ωB97X-D3(BJ) gives the gas-phase reaction Cu(acac)2 + AlH3 → CuH(acac) + AlH2(acac) (acac: acetylacetonate) a r_Cu–H (new bond in product 1) of 1.50 Å, a Mayer bond order of the new Cu-H bond in the first product of 0.94, a Hirshfeld atomic charge of copper in product 1 of 0.52 e, a newly formed Al–O bond distance in product 2 of 1.84 Å, a Mayer bond order of the new Al-O bond in the second product of 1.38 and an Al Hirshfeld charge (product 2) of 0.41 e.

ωB97X-D3(BJ) gives gaseous CuHCl (name: chlorohydridocopper) a Cu–H distance of 1.481 Å, a Cu–Cl distance of 2.127 Å and a Cl-Cu-H bond angle of 180 °.

ωB97X-D3(BJ) gives the vapor-phase conversion of CuCl and AlH(CH3)2 into CuH and Al(CH3)2Cl by exchange of ligands a r_Cu–H (new bond in product 1) of 1.49 Å, a Mayer bond order of the new Cu-H bond in the first product of 1.02, a Hirshfeld atomic charge of copper in product 1 of 0.20 e, a newly formed Al–Cl bond distance in product 2 of 2.11 Å, a Mayer bond order of the new Al-Cl bond in the second product of 1.14 and an Al Hirshfeld charge (product 2) of 0.58 e.